Calculated properties

| crystal | space group | method | wavenumber of the lowest-lying optical phonon at the Brillouin zone centre (negative if imaginary) [1/cm] |
|---|---|---|---|
| In₃GaAsSb₃ | Pm, monoclinic | PET-MAD-S 1.6 (machine-learned potential) | 42.77 |